DFT results

With transition-state theory on r2SCAN+rVV10, we obtain for the reaction N-H* + MoO2Cl2 → N-MoO2Cl* + HCl at a full inhibitor layer of 2,2,6,6-tetramethyl-3,5-heptanedione (enol) (bound by Hthd + NH2* → C11H19O2* + NH3; 1.7 per nm²) on amorphous Si$_{3}$N$_{4}$ with 4.3 NH$_{2}$ and 4.3 NH per 100 Å² of surface (at a gas pressure of 10 Pa, in a 1.16 nm² simulation cell) (remark: not checked against measurements; from a constrained structure, not a true saddle; its edge-sharing tetrahedra may be unusually reactive; one patch of a glass that a learned potential made; the slab has a lower form; with estimated vibrations) a log10 of the site-normalised net rate (s⁻¹) at 250 °C, parallel reactions not considered of -12.6, a log10 of the site-normalised net rate (s⁻¹) at 400 °C, parallel reactions not considered of -9.8 and a log10 of the site-normalised net rate (s⁻¹) at 550 °C, parallel reactions not considered of -8.0.

With transition-state theory on r2SCAN+rVV10, we obtain for the reaction O-H* + HfCp(NMe2)3 → O-Hf(C5H5)(NMe2)2* + HNMe2 (HfCp(NMe2)3 = (cyclopentadienyl)tris(dimethylamido)hafnium) at a full inhibitor layer of 1,2,4-triazole (bound by triazole + OH* → C2H2N3* + H2O; 3.4 per nm²) on a-SiO$_{2}$ (4.1 OH/nm²) (at a gas pressure of 10 Pa, in a 1.45 nm² simulation cell) (remark: not checked against measurements; a spectator ligand has slipped on or left its metal; from a constrained structure, not a true saddle; one patch of a glass that a learned potential made; the slab has a lower form; with estimated vibrations) a log10 of the site-normalised net rate (s⁻¹) at 150 °C, parallel reactions not considered of -16.7, a log10 of the site-normalised net rate (s⁻¹) at 250 °C, parallel reactions not considered of -14.5 and a log10 of the site-normalised net rate (s⁻¹) at 350 °C, parallel reactions not considered of -13.0.

With transition-state theory on r2SCAN+rVV10, we obtain for the reaction SiMe3Cl → SiMe3* + Cl* (SiMe3Cl = chlorotrimethylsilane) on bare W(110) (1.13 nm² cell, gas at 10 Pa) (remark: this method missed its lab check on sticking probabilities) a log10 of the site-normalised net rate (s⁻¹) at 150 °C, parallel reactions not considered of 3.3, a log10 of the site-normalised net rate (s⁻¹) at 250 °C, parallel reactions not considered of 2.7, a log10 of the site-normalised net rate (s⁻¹) at 350 °C, parallel reactions not considered of 2.3 and a log10 of the site-normalised net rate (s⁻¹) at 450 °C, parallel reactions not considered of 2.1.

With transition-state theory on optB88-vdW//r2SCAN+rVV10, we obtain for the reaction O-H* + MoCp2H2 → O-MoH2(C5H5)* + CpH (MoCp2H2 = bis(cyclopentadienyl)dihydridomolybdenum) at a full inhibitor layer of acetylacetone (enol) (bound by Hacac + OH* → C5H7O2* + H2O; 3.6 per nm²), less one molecule per cell, on a-Al$_{2}$O$_{3}$ (7.2 OH/nm²) (at a gas pressure of 10 Pa, in a 1.11 nm² simulation cell) (remark: not checked against measurements; an unconfirmed saddle; one patch of a glass that a learned potential made; the separated products may be too high; the slab has a lower form; with estimated vibrations) a log10 of the site-normalised net rate (s⁻¹) at 150 °C, parallel reactions not considered of -20.2, a log10 of the site-normalised net rate (s⁻¹) at 250 °C, parallel reactions not considered of -16.5 and a log10 of the site-normalised net rate (s⁻¹) at 350 °C, parallel reactions not considered of -13.9.